We ran one-shot HSE06 on r2SCAN+rVV10 orbitals and geometries on an unsupported (101) nanosheet comprising 5 cationic layers of t-HfO2 (P42/nmc) (indexed on a 3.6 × 3.6 × 5.2 Å cell, bare) (remark: not checked against measurements; it may have no barrier to the lower form; only metastable) and found that its surface energy (mean of both faces) is 1.20 J/m2 and its energy relative to the bulk monoclinic (P21/c) phase is 491.0 meV per cation.
We ran r2SCAN+rVV10 on a polar o-phase (Pca21) Hf0.5Zr0.5O2 (100) film with 4 layers of metal ions and vacuum on both sides (polar axis c, Hf and Zr in alternate planes, bare) (remark: not checked against measurements; it may have no barrier to the lower form; only metastable) and found that its surface energy (mean of both faces) is 1.83 J/m2, its energy relative to the bulk monoclinic (P21/c) phase is 765.9 meV per cation, its energy above the lowest structure found for this film is 11 meV per cation and its vacuum level at the polarization's positive face minus that at its negative face is -0.05 eV.
We ran LDA on r2SCAN+rVV10 geometries on a free-standing (100) film of 6 cation layers cut from monoclinic (P21/c) ZrO2 (at -3% biaxial strain, bare) (remark: not checked against measurements) and found that its surface energy (mean of both faces, relative to the equally strained crystal) is 1.93 J/m2, its energy relative to the bulk monoclinic (P21/c) phase without strain is 552.0 meV per cation, its energy of the equally strained crystal that it was cut from relative to the bulk monoclinic (P21/c) phase without strain is 30.0 meV per cation and its magnitude of the difference between its faces' vacuum levels is 0.00 eV.